Calculated properties

[r²SCAN+rVV10] CrRu2 (space group C2/m), (100) surface, 9.3 Å film: WF = 4.49 eV
[TASK] Ru2Co4PtGeSi4 (space group I4mm): magnetic moment = 0.28 μB per atom
[r²SCAN+rVV10] FeGa3 (space group P42/mnm), Te substituting for Ga (3-fold site), 1 in 24 (remark: doubtful): net magnetic moment of the simulation cell (spin only) = 1 μ_B, highest spin moment of any atom = 0.908 μ_B
[PBEsol] Sc6MoAs2 (space group P-62m) (remark: without LO-TO splitting): highest phonon wavenumber at q = 0 (without LO–TO splitting) = 291 cm^-1
[PET-OMat-S (machine-learned potential)] Mo2Ru3Ni (space group P3m1), (11-20) surface, 5.4 Å film: E_surf = 2.58 J/m²
[mBEEF] NaGdS2 (space group R-3m), neutral Na vacancy, 28-atom cell: net magnetic moment of the simulation cell (spin only) = 48 μ_B, highest spin moment of any atom = 6.839 μ_B
[PBEsol] Ga3Al5P8 (space group Amm2), neutral interstitial H atom, 32-atom cell: computed maximum bandgap in the neighbourhood of the Fermi energy = 0.726 eV, computed gap between the highest occupied and lowest unoccupied levels = 0.000 eV
[HSE06] SrAuAg2 (space group R3m), (11-20) surface, 7.0 Å film: computed band gap = 0.00 eV
[BEEF-vdW] Sr4In2Ga (space group R-3m), (10-11) surface, 9.5 Å film (remark: doubtful: it includes the strain energy of another functional's geometry): E_surf = 0.60 J/m²
[r²SCAN-L] Zr5BSn3 (space group P63/mcm): density of states within about 0.4 eV of the Fermi energy = 0.613 states/eV per atom
[HSE06] Ti3TaAl2C2 (space group P3m1), B substituting for C (next to 6 Ti), 25% B: density of states within about 0.4 eV of the Fermi energy = 0.325 states/eV per atom
[N12] Ti3Ga2 (space group C2/m): density of states within about 0.4 eV of the Fermi energy = 0.995 states/eV per atom, highest spin moment of any atom = 0.000 μ_B
[r²SCAN+SOC] InGa7N7As (space group Pm), neutral N monovacancy (site 3 of 7), 32-atom cell: density of states within about 0.4 eV of the Fermi energy = 0.110 states/eV per atom
[SevenNet-0 (machine-learned potential)] CaSc2O4 (space group Cmcm): E_form = -3.42 eV/atom
[PBEsol] La2Rh4AlGe3 (space group P-4m2), neutral Rh monovacancy (site 1 of 3), 30-atom cell: density of states within about 0.4 eV of the Fermi energy = 0.630 states/eV per atom
[mBEEF] Au2Zn3 (space group Fdd2), (100) surface, 9.2 Å film: density of states within about 0.2 eV of the Fermi energy = 0.301 states/eV per atom
[r²SCAN] TiNb2Ru4Al (space group R-3m), neutral Ru-on-Al antisite, 32-atom cell: density of states within about 0.4 eV of the Fermi energy = 0.426 states/eV per atom
[N12-SX] YNbO4 (space group I4_1/amd): computed band gap = 5.87 eV; vs measured: YNbO4 (C2/c): optical gap = 4.3 eV (luminescence excitation spectrum)
[r²SCAN] Mg3Ir2Cu (space group Cmmm), (100) surface, 6.4 Å film: density of states within about 0.2 eV of the Fermi energy = 0.493 states/eV per atom
[HISS] SrRhGa (space group P4/nmm), (100) surface, 17.4 Å film (remark: doubtful: it includes the strain energy of another functional's geometry): E_surf = 1.05 J/m²
[SevenNet-l3i5 (machine-learned potential)] Mg6Sn2O (space group P-3m1): mean atomic volume = 19.0 Å^3/atom
[PBEsol] BaFeN3 (space group C2/m), (010) surface, 6.6 Å film: E_surf = 0.50 J/m²
[PBEsol] NbWMo2Si8 (space group I4/mmm), neutral Si-on-Mo antisite, 24-atom cell, from the pure elements: E_form = 4.56 eV
[optPBE-vdW] Zr6SiSb2 (space group P-62m), (10-10) surface, 13.0 Å film (remark: doubtful: it includes the strain energy of another functional's geometry): E_surf = 1.52 J/m²